Calculated properties

Q: What does DFT (r2SCAN) give for Ga5 Gd3 Ni1 in P-62m, #189?
A: The Ga 4s orbital occupancy per atom is 1.0, the EF-referenced center of mass of the occupied Ga 4s partial DOS is -6.65 eV, the Ga 4p orbital occupancy per atom is 2.2 and the EF-referenced center of mass of the occupied Ga 4p partial DOS is -2.76 eV.

Task: estimate the DFT (r2SCAN) result for H8 Li3 N4 Na1 in I-4, #82.
Answer: N 2p orbital occupancy per atom 4.6, nitrogen 2p band centre (filled states only, valence band top at zero) -2.51 eV, H 1s orbital occupancy per atom 0.4 and hydrogen 1s band centre (filled states only, valence band top at zero) -5.46 eV

Task: estimate the DFT (r2SCAN) result for Au1 Ba1 Ga1 in P213, #198.
Answer: Ba 5p orbital occupancy per atom 6.0, EF-referenced center of mass of the occupied Ba 5p partial DOS -14.06 eV, Au 5d orbital occupancy per atom 9.6, EF-referenced center of mass of the occupied Au 5d partial DOS -4.92 eV, Ga 4s orbital occupancy per atom 1.6 and EF-referenced center of mass of the occupied Ga 4s partial DOS -6.09 eV

Task: estimate the r²SCAN+U+rVV10 result for CsKMn2Cl6 in C2/c.
Answer: Cs 5p orbital occupancy per atom 6.0, cesium 5p band centre (filled states only, valence band top at zero) -6.24 eV, K 3p orbital occupancy per atom 6.0, potassium 3p band centre (filled states only, valence band top at zero) -11.18 eV, Mn 3d orbital occupancy per atom 5.2 and manganese 3d band centre (filled states only, valence band top at zero) -2.25 eV

Task: estimate the r²SCAN+U+rVV10 result for Cl12 Mo1 Se2 in Fdd2, #43.
Answer: Mo 4d orbital occupancy per atom 4.4, Se 4p orbital occupancy per atom 2.9, Cl 3p orbital occupancy per atom 5.3 and chlorine 3p band centre (filled states only, valence band top at zero) -2.33 eV

Task: estimate the r²SCAN+rVV10 result for C14H12Cl3N5Os in C2/c, #15.
Answer: Os 5d orbital occupancy per atom 5.6, osmium 5d band centre (filled states only, valence band top at zero) -4.20 eV, C 2p orbital occupancy per atom 2.8, carbon 2p band centre (filled states only, valence band top at zero) -4.88 eV, N 2p orbital occupancy per atom 3.3 and nitrogen 2p band centre (filled states only, valence band top at zero) -5.69 eV

Task: estimate the r²SCAN+rVV10 result for C9H11Cd2NO13 in P-1.
Answer: C 2p orbital occupancy per atom 2.2, carbon 2p band centre (filled states only, valence band top at zero) -5.26 eV, O 2p orbital occupancy per atom 4.9 and oxygen 2p band centre (filled states only, valence band top at zero) -3.37 eV

Task: estimate the r²SCAN+rVV10 result for Br4 Cs1 Ge1 Rb1 in I4mm, #107.
Answer: Cs 5p orbital occupancy per atom 6.0, cesium 5p band centre (filled states only, valence band top at zero) -8.32 eV, Rb 4p orbital occupancy per atom 6.0, rubidium 4p band centre (filled states only, valence band top at zero) -11.15 eV, Ge 4s orbital occupancy per atom 1.9 and germanium 4s band centre (filled states only, valence band top at zero) -7.02 eV

Q: What does DFT (r2SCAN) give for Cu1 Pb1 Se3 Y1 in Cmcm, #63?
A: The Pb 6s orbital occupancy per atom is 2.0, the lead 6s band centre (filled states only, valence band top at zero) is -7.80 eV, the Pb 6p orbital occupancy per atom is 1.5, the Y 4d orbital occupancy per atom is 1.9, the Cu 3d orbital occupancy per atom is 9.7 and the copper 3d band centre (filled states only, valence band top at zero) is -1.87 eV.

Q: What does r²SCAN+rVV10 give for Bi1 Cl6 K1 Sn1 in P42nm, #102?
A: The K 3p orbital occupancy per atom is 6.0, the potassium 3p band centre (filled states only, valence band top at zero) is -12.40 eV, the Bi 6s orbital occupancy per atom is 2.0, the bismuth 6s band centre (filled states only, valence band top at zero) is -9.84 eV, the Bi 6p orbital occupancy per atom is 1.8 and the Sn 5s orbital occupancy per atom is 1.9.

Task: estimate the DFT (r2SCAN) result for La2RuGa12 in P4/nbm.
Answer: Ga 4s orbital occupancy per atom 1.0, EF-referenced center of mass of the occupied Ga 4s partial DOS -6.56 eV, Ga 4p orbital occupancy per atom 2.0 and EF-referenced center of mass of the occupied Ga 4p partial DOS -3.46 eV

Q: What does r²SCAN+rVV10 give for C15H16O5 in P-1, #2?
A: The C 2p orbital occupancy per atom is 2.7, the carbon 2p band centre (filled states only, valence band top at zero) is -4.86 eV, the H 1s orbital occupancy per atom is 0.7, the hydrogen 1s band centre (filled states only, valence band top at zero) is -4.81 eV, the O 2p orbital occupancy per atom is 4.4 and the oxygen 2p band centre (filled states only, valence band top at zero) is -4.09 eV.

Q: What does r²SCAN+U give for Ni3(AsO4)2 in Cmce?
A: The Ni 3d orbital occupancy per atom is 8.2, the nickel 3d band centre (filled states only, valence band top at zero) is -2.58 eV, the As 4s orbital occupancy per atom is 0.5, the arsenic 4s band centre (filled states only, valence band top at zero) is -9.43 eV, the As 4p orbital occupancy per atom is 1.2 and the arsenic 4p band centre (filled states only, valence band top at zero) is -5.49 eV.

Task: estimate the DFT (r2SCAN) result for HfPt2Zn3 in P6/mmm.
Answer: Hf 5d orbital occupancy per atom 3.1, EF-referenced center of mass of the occupied Hf 5d partial DOS -2.43 eV, Pt 5d orbital occupancy per atom 9.1, EF-referenced center of mass of the occupied Pt 5d partial DOS -3.73 eV, Zn 3d orbital occupancy per atom 10 and EF-referenced center of mass of the occupied Zn 3d partial DOS -7.60 eV

Task: estimate the r²SCAN+rVV10 result for Ag1 Br2 I4 Tl5 in Amm2, #38.
Answer: Tl 6s orbital occupancy per atom 1.9, thallium 6s band centre (filled states only, valence band top at zero) -4.39 eV, Tl 6p orbital occupancy per atom 0.9, Ag 4d orbital occupancy per atom 9.9, silver 4d band centre (filled states only, valence band top at zero) -2.94 eV and I 5p orbital occupancy per atom 5.3

Q: What does DFT (r2SCAN) give for Ca3 Pd6 Sn5 in Pmmn, #59?
A: The Pd 4d orbital occupancy per atom is 9.4, the EF-referenced center of mass of the occupied Pd 4d partial DOS is -3.12 eV, the Sn 5s orbital occupancy per atom is 1.5, the EF-referenced center of mass of the occupied Sn 5s partial DOS is -7.55 eV, the Sn 5p orbital occupancy per atom is 3.0 and the EF-referenced center of mass of the occupied Sn 5p partial DOS is -2.93 eV.

Q: What does DFT (r2SCAN) give for Al5 Ga1 V6 in Immm, #71?
A: The V 3d orbital occupancy per atom is 4.0, the EF-referenced center of mass of the occupied V 3d partial DOS is -1.96 eV, the Ga 4s orbital occupancy per atom is 1.1, the EF-referenced center of mass of the occupied Ga 4s partial DOS is -7.64 eV, the Ga 4p orbital occupancy per atom is 2.5 and the EF-referenced center of mass of the occupied Ga 4p partial DOS is -3.95 eV.

Task: estimate the DFT (r2SCAN) result for Ba4 In2 Zn1 in I4/mmm, #139.
Answer: In 5p orbital occupancy per atom 3.1 and EF-referenced center of mass of the occupied In 5p partial DOS -0.79 eV

Q: What does DFT (r2SCAN) give for C1 La1 Mn1 in P-1, #2?
A: The La 5d orbital occupancy per atom is 2.1, the EF-referenced center of mass of the occupied La 5d partial DOS is -2.18 eV, the La 4f orbital occupancy per atom is 0.2, the EF-referenced center of mass of the occupied La 4f partial DOS is -1.83 eV, the Mn 3d orbital occupancy per atom is 5.7 and the EF-referenced center of mass of the occupied Mn 3d partial DOS is -2.35 eV.

Task: estimate the r²SCAN+rVV10 result for La2MgNiBi in P4/mmm.
Answer: La 5d orbital occupancy per atom 2.4, EF-referenced center of mass of the occupied La 5d partial DOS -2.21 eV, La 4f orbital occupancy per atom 0.2, EF-referenced center of mass of the occupied La 4f partial DOS -1.60 eV, Ni 3d orbital occupancy per atom 8.8 and EF-referenced center of mass of the occupied Ni 3d partial DOS -2.71 eV

Q: What does r²SCAN+rVV10 give for BaAu2GeSe2S2 in C2?
A: The Ba 5p orbital occupancy per atom is 6.0, the barium 5p band centre (filled states only, valence band top at zero) is -13.49 eV, the Au 5d orbital occupancy per atom is 9.6, the gold 5d band centre (filled states only, valence band top at zero) is -3.65 eV, the Ge 4s orbital occupancy per atom is 1.3 and the germanium 4s band centre (filled states only, valence band top at zero) is -10.61 eV.

Task: estimate the DFT (r2SCAN) result for Pd6 Sb1 Si1 Sr2 in C2/m, #12.
Answer: Pd 4d orbital occupancy per atom 9.5, EF-referenced center of mass of the occupied Pd 4d partial DOS -2.89 eV, Si 3p orbital occupancy per atom 2.9, EF-referenced center of mass of the occupied Si 3p partial DOS -3.48 eV, Sb 5s orbital occupancy per atom 1.6 and EF-referenced center of mass of the occupied Sb 5s partial DOS -10.15 eV

Q: What does DFT (r2SCAN) give for Cs1 H5 K2 Zn1 in I4/mcm, #140?
A: The H 1s orbital occupancy per atom is 1.6 and the hydrogen 1s band centre (filled states only, valence band top at zero) is -1.81 eV.

Task: estimate the DFT (r2SCAN) result for As2 O2 Sr2 Zn3 in I4/mmm, #139.
Answer: O 2p orbital occupancy per atom 5.4 and oxygen 2p band centre (filled states only, valence band top at zero) -3.17 eV

Q: What does DFT (r2SCAN) give for La2MnN4 in Pnma?
A: The N 2p orbital occupancy per atom is 3.9 and the EF-referenced center of mass of the occupied N 2p partial DOS is -3.48 eV.

Task: estimate the DFT (r2SCAN) result for Ni2 S6 Ta9 in P-62m, #189.
Answer: Ni 3d orbital occupancy per atom 8.7, EF-referenced center of mass of the occupied Ni 3d partial DOS -2.91 eV, Ta 5d orbital occupancy per atom 4.1, EF-referenced center of mass of the occupied Ta 5d partial DOS -3.02 eV, S 3p orbital occupancy per atom 4.4 and EF-referenced center of mass of the occupied S 3p partial DOS -5.22 eV

Q: What does DFT (r2SCAN) give for Ni2ZnAl2 in P-3m1?
A: The Ni 3d orbital occupancy per atom is 9.0, the EF-referenced center of mass of the occupied Ni 3d partial DOS is -2.01 eV, the Zn 3d orbital occupancy per atom is 9.9, the EF-referenced center of mass of the occupied Zn 3d partial DOS is -7.26 eV, the Al 3p orbital occupancy per atom is 2.5 and the EF-referenced center of mass of the occupied Al 3p partial DOS is -3.47 eV.

Q: What does r²SCAN+rVV10 give for Bi5 Si1 Y8 in I-4, #82?
A: The Bi 6p orbital occupancy per atom is 3.8 and the EF-referenced center of mass of the occupied Bi 6p partial DOS is -3.03 eV.

Q: What does DFT (r2SCAN) give for In1 La1 O8 P2 in P-3, #147?
A: The In 5p orbital occupancy per atom is 0.7, the indium 5p band centre (filled states only, valence band top at zero) is -4.77 eV, the P 3p orbital occupancy per atom is 1.0, the phosphorus 3p band centre (filled states only, valence band top at zero) is -4.69 eV, the O 2p orbital occupancy per atom is 4.9 and the oxygen 2p band centre (filled states only, valence band top at zero) is -2.42 eV.

Task: estimate the DFT (r2SCAN) result for bismuth niobate (BiNbO4) in P-1, #2.
Answer: Bi 6s orbital occupancy per atom 1.8, bismuth 6s band centre (filled states only, valence band top at zero) -7.93 eV, Bi 6p orbital occupancy per atom 1.2, bismuth 6p band centre (filled states only, valence band top at zero) -3.66 eV, Nb 4d orbital occupancy per atom 2.5 and niobium 4d band centre (filled states only, valence band top at zero) -3.96 eV

Q: What does r²SCAN+rVV10 give for C9H12BrN3O4S in P-1, #2?
A: The N 2p orbital occupancy per atom is 3.4, the nitrogen 2p band centre (filled states only, valence band top at zero) is -4.82 eV, the S 3p orbital occupancy per atom is 1.4, the sulfur 3p band centre (filled states only, valence band top at zero) is -8.29 eV, the Br 4p orbital occupancy per atom is 5.0 and the bromine 4p band centre (filled states only, valence band top at zero) is -2.55 eV.

Q: What does DFT (r2SCAN) give for Mn1 N3 Sr1 Zr1 in P21/m, #11?
A: The Mn 3d orbital occupancy per atom is 5.3, the manganese 3d band centre (filled states only, valence band top at zero) is -3.41 eV, the Zr 4d orbital occupancy per atom is 2.1, the zirconium 4d band centre (filled states only, valence band top at zero) is -3.70 eV, the N 2p orbital occupancy per atom is 4.3 and the nitrogen 2p band centre (filled states only, valence band top at zero) is -3.65 eV.